First-principles data

monoclinic Mo4S5Se3 [Pm, no. 6], -2.4% biaxial strain parallel to (001) / PET-OMAD-S+D3(BJ) (machine-learned potential) / atomic volume: 16.6 Å³/atom
orthorhombic Zn4PtFeMn2 [Pmmm, no. 47] / PET-OMat-S (machine-learned potential) / bulk modulus B_0: 118 GPa
NbAgCl6, 2D sheet, lattice parameters set to NaNbCl6 values / PBEsol / electron effective mass m*: 1.84 mₑ
orthorhombic HfWSi2O8 [Imm2, no. 44], +1% biaxial strain parallel to (001) / r2SCAN / energy relative to the unstrained structure: 2.562 meV per atom / direction-averaged in-plane stress σ_ip (positive for tension): 4.529 GPa
tetragonal VHf2AlO8 [I-4, no. 82] / PBE / formation enthalpy: -3.04 eV/atom
rhombohedral TiHfCSi [R3m, no. 160], +4.5% biaxial strain parallel to (0001) / r2SCAN / out-of-plane strain ε_⊥ for the (0001) orientation: -4.211 %
cubic InCuNiCo [F-43m, no. 216] / r2SCAN (remark: doubtful: it includes the strain energy of another functional's geometry) / formation enthalpy: 0.24 eV/atom
monoclinic SiGe [Cm, no. 8] / GFN1-xTB (tight binding) / bulk modulus B_0: 77 GPa